{"formula": "Zr6FeZn", "sg": "C2/m, No. 12", "xc": "r2SCAN meta-GGA", "enthalpy of formation [eV atom⁻¹]": -0.01}
{"formula": "InCr2Se4", "sg": "Fd-3m, No. 227", "xc": "r2SCAN meta-GGA", "enthalpy of formation [eV atom⁻¹]": -0.78}
{"formula": "CsMo2O2(PO4)(P2O7)", "sg": "P2/c, No. 13", "xc": "r2SCAN+U", "enthalpy of formation [eV atom⁻¹]": -2.35}
{"formula": "Ag3Au3In2", "sg": "Pmmm", "xc": "r2SCAN meta-GGA", "enthalpy of formation [eV atom⁻¹]": -0.13}
{"formula": "Cs2ScPuBr6", "sg": "Fm-3m", "xc": "r2SCAN+rVV10", "enthalpy of formation [eV atom⁻¹]": -1.88}
{"formula": "CuCdBr4", "sg": "P2_1/c, No. 14", "xc": "r2SCAN+U+rVV10", "enthalpy of formation [eV atom⁻¹]": -0.72}
{"formula": "La2Mg3Zn2", "sg": "C2/m, No. 12", "xc": "r2SCAN meta-GGA", "enthalpy of formation [eV atom⁻¹]": -0.21}
{"formula": "MnCoP6", "sg": "C2/m", "xc": "r2SCAN meta-GGA", "enthalpy of formation [eV atom⁻¹]": -0.38}
{"formula": "C7H3ClN4", "sg": "P2_1/c, No. 14", "xc": "r2SCAN+rVV10", "enthalpy of formation [eV atom⁻¹]": 0.17}
{"formula": "6H-Ba3SmRu2O9", "xc": "r2SCAN meta-GGA", "enthalpy of formation [eV atom⁻¹]": -2.48}
{"formula": "PuVCl6", "sg": "C2/m, No. 12", "xc": "r2SCAN+U+rVV10", "enthalpy of formation [eV atom⁻¹]": -1.88}
{"formula": "K2Pb2S3", "sg": "I2_13, No. 199", "xc": "r2SCAN+rVV10", "enthalpy of formation [eV atom⁻¹]": -0.95}
{"formula": "NiPtGa4", "sg": "P4/mmm, No. 123", "xc": "r2SCAN meta-GGA", "enthalpy of formation [eV atom⁻¹]": -0.47}
{"formula": "C28H22Cl2N2", "sg": "P-1, No. 2", "xc": "r2SCAN+rVV10", "enthalpy of formation [eV atom⁻¹]": -0.04}
{"formula": "C13H17NOS", "sg": "P-1, No. 2", "xc": "r2SCAN+rVV10", "enthalpy of formation [eV atom⁻¹]": -0.11}
{"formula": "NaSc(SeO3)2", "sg": "Pnma, No. 62", "xc": "r2SCAN meta-GGA", "enthalpy of formation [eV atom⁻¹]": -1.86}
{"formula": "RhSnS4", "sg": "C2/m, No. 12", "xc": "r2SCAN+rVV10", "enthalpy of formation [eV atom⁻¹]": -0.45}
{"formula": "Zr2Co3Si", "sg": "P63/mmc", "xc": "r2SCAN meta-GGA", "enthalpy of formation [eV atom⁻¹]": -0.48}
{"formula": "LaCuSnS3", "sg": "Pnma, No. 62", "xc": "r2SCAN meta-GGA", "enthalpy of formation [eV atom⁻¹]": -1.24}
{"formula": "Rh5GeB2", "sg": "Immm, No. 71", "xc": "r2SCAN meta-GGA", "enthalpy of formation [eV atom⁻¹]": -0.33}
{"formula": "ZrTiCr2Fe2", "sg": "Cm, No. 8", "xc": "r2SCAN meta-GGA", "enthalpy of formation [eV atom⁻¹]": 0.02}
{"formula": "MgZnV2O6", "sg": "Cm, No. 8", "xc": "r2SCAN+U", "enthalpy of formation [eV atom⁻¹]": -2.41}
{"formula": "K4AuHCl2", "sg": "P2/m", "xc": "r2SCAN+rVV10", "enthalpy of formation [eV atom⁻¹]": -1.22}
{"formula": "VMn5Al4", "sg": "P4/mmm, No. 123", "xc": "r2SCAN meta-GGA", "enthalpy of formation [eV atom⁻¹]": -0.29}